Calculated properties

[PBEsol] RuCo2Rh3Al6 (space group Pmm2, #25): bulk modulus = 207 GPa
[SevenNet-0+D3(BJ) (machine-learned potential)] Cd6Se5Te (space group Pmm2), neutral Te-on-Se antisite (site 2 of 3), 24-atom cell, from the pure elements: formation energy = 0.49 eV
[PBEsol] CrFe2Rh3 (space group Cmmm, #65), (010) surface plane, 16.8 Å slab (remark: doubtful): density of states within about 0.2 eV of the Fermi level = 1.155 states/eV per atom, spin polarisation near the Fermi level = -21.72 %, largest spin moment on one atom = 3.112 μB
[vdW-DF-cx] SnPt3S8, neutral Sn-on-Pt antisite (site 1 of 2) in a sheet, simulation box of 36 atoms: ionization energy = 6.31 eV
[MGGAC] D022 Pd3In: density of states within about 0.4 eV of the Fermi level = 0.459 states/eV per atom
[rev-vdW-DF2] W3B2 (space group P4/mbm, #127), neutral W vacancy (6-fold site), simulation box of 30 atoms: density of states within about 0.4 eV of the Fermi level = 0.423 states/eV per atom
[rMS-RPBEl] Cu3Ag2Zn (space group Cmmm): density of states within about 0.4 eV of the Fermi level = 0.283 states/eV per atom
[PBEsol] NbVS5 (space group P21/m): density of states within about 0.4 eV of the Fermi level = 0.404 states/eV per atom
[r²SCAN] FrCuF3 (space group I4/mcm, #140), Ga atom occupying a Cu lattice site, 1 out of 6: computed widest gap near the Fermi level = 3.085 eV, computed gap between filled and empty levels = 0.222 eV
[optPBE-vdW] HgZn4STe4 (space group F222): median energy of the optical transitions = 3.482 eV
[HSE06] V4InGaC2 (space group P-6m2, #187), (11-20) surface plane, 7.4 Å slab: work function = 3.76 eV
[r2SCAN+D3(BJ)-ATM] Zr2PdGe2 (space group P4/mbm, #127), (100) surface plane, 9.9 Å slab: work function = 3.46 eV